Calculated properties

compound, symmetry, system, method, remark, result
Mg3SnO, Pm-3m, -, r2SCAN meta-GGA, -, volume per atom 16.4 Å^3/atom
Au5Al, Cmmm, -, DFT (PBEsol), -, frequency of the lowest Γ-point optical mode (negative values denote imaginary frequencies) 50.66 1/cm
ordered ZnSe0.8Te0.2, I-4m2, +1% isotropic strain within the (100) plane, HSE06 hybrid DFT, -, frequency of the lowest Γ-point optical mode (negative values denote imaginary frequencies) 48.30 1/cm
LiGaSe2, I-42d, -, DFT (PBEsol), doubtful: two programs disagree under PBEsol, "average lattice thermal conductivity at 300 K 7.613 W/m·K; κ_lat ⊥ c at 300 K 6.640 W/m·K; κ_L,c(300 K) 9.558 W/m·K; average lattice thermal conductivity of the isotopically pure crystal at 300 K 7.847 W/m·K"
V2Ga, I4/mmm, -, DFT-LDA, -, electronic DOS in a window of about ±0.2 eV centered on the Fermi energy 0.884 states/eV per atom; average electron speed at the Fermi level 2.722 10⁵ m/s
HgSnS, P3m1, -, SCAN+rVV10, -, volume per atom 26.4 Å^3/atom
BiInO3, Pna21, +1% isotropic strain within the (010) plane, HSE06 hybrid DFT, without LO-TO splitting, top zone-centre optical mode 601 1/cm
SnGe3, R3m, +1.5% biaxial strain in the (0001) plane, r2SCAN meta-GGA, -, lattice strain Δd/d_0 of the (0001) planes -0.587 %
LiS8, C2/m, -, r²SCAN+D3(BJ), -, calculated energy band gap 0.00 eV
CaCoCu2O4, P4/mmm, -, DFT (PBEsol), -, incompressibility 102 GPa
KLaTi2O6, Imm2, -, HSE06 hybrid DFT, -, ΔH_f -3.19 eV/atom
Cd2HgZnS4, R3m, -, TM, doubtful: it includes the strain energy of another functional's geometry, ΔH_f -0.49 eV/atom
PbSi4C, Imm2, -, SCAN, -, electronic DOS in a window of about ±0.2 eV centered on the Fermi energy 0.244 states/eV per atom
Hf3Mn2In, Cmmm, at the lattice parameters of Hf3Ti2In, MACE-MPA-0 (machine-learned potential), -, frequency of the lowest Γ-point optical mode (negative values denote imaginary frequencies) 63.63 1/cm
CB4Cl6O, R3m, pressure: 3 GPa, PET-OMat-S+D3(BJ) (machine-learned potential), -, frequency of the lowest Γ-point optical mode (negative values denote imaginary frequencies) 12.98 1/cm
SrOBr, C2/m, -, DFT-LDA, -, frequency of the lowest Γ-point optical mode (negative values denote imaginary frequencies) 64.05 1/cm